DFT results

We ran PBEsol ΔSCF on r²SCAN geometries on an Al atom (bonded to 1 O at 1.85 Å and 7 Ti at 2.85 to 3.22 Å; in the electrode's outer plane) in a stack of amorphous HfO2 between Ti3AlC(001) electrodes (remark: atoms' shifts narrowly missed their lab check; one small model of the interface; the stack's own moments are left out) and found that its Fermi-level-referenced Al 2p binding energy (calibrated with one measured line) is 73.15 eV.

When an Al atom (bonded to 4 O at 1.77 to 1.82 Å; 2.1 Å from the defect's centre; 2.5 Å into the amorphous Al2O3 from the electrode's outer plane) at an O vacancy (3.9 Å into the amorphous Al2O3 from the electrode's outer plane) in a stack of metal-insulator-metal stack (amorphous Al2O3, Mo(110) electrodes, O excess of 6.2 atoms/nm²) is calculated with r²SCAN ΔSCF (remark: atoms' shifts narrowly missed their lab check; one small model of the interface; the stack has a lower, rebuilt form; includes a wider rearrangement of the stack; the oxide's binding energies are probably too high), the Fermi-level-referenced Al 2p binding energy (calibrated with one measured line) is 74.82 eV.

We ran r²SCAN ΔSCF on the mean line of the regular Al atoms 3 to 5.5 Å from the metal in the amorphous Al2O3 in a stack of amorphous Al2O3 sandwiched between two Pt(111) electrodes (remark: one small model of the interface; the oxide's binding energies are probably too high) and found that its Fermi-level-referenced Al 2p binding energy (calibrated with one measured line) is 73.94 eV.

We ran LAK ΔSCF on r²SCAN geometries on an Al atom (bonded to 4 O at 1.78 to 1.80 Å; 3.2 Å into the amorphous Al2O3 from the electrode's outer plane) in a stack of amorphous Al2O3 capacitor with TiN(001) electrodes and 5.2 excess O atoms per nm² (remark: atoms' shifts narrowly missed their lab check; one small model of the interface; the stack has a lower, rebuilt form; the oxide's binding energies are probably too high) and found that its Fermi-level-referenced Al 2p binding energy (calibrated with one measured line) is 74.14 eV.

We ran LAK ΔSCF on r²SCAN geometries on an Al atom (bonded to 4 O at 1.76 to 1.79 Å; 5.3 Å into the amorphous Al2O3 from the electrode's outer plane) in a stack of amorphous Al2O3 sandwiched between two W(110) electrodes (remark: atoms' shifts narrowly missed their lab check; one small model of the interface; the stack has a lower, rebuilt form; the oxide's binding energies are probably too high) and found that its Fermi-level-referenced Al 2p binding energy (calibrated with one measured line) is 75.47 eV.